Task: estimate the r²SCAN+rVV10 result for a single O2 molecule on freestanding graphene with a pore formed by removing one six-carbon ring and substituting N for the 6 edge atoms (remark: r2SCAN+rVV10 missed its lab check on the few such cases measured).
Answer: energy of the penetration transition state with respect to the free gas 0.045 eV, physisorption energy E_phys (negative if exothermic) -0.153 eV and permeation barrier height E(TS) − E(physisorbed) 0.198 eV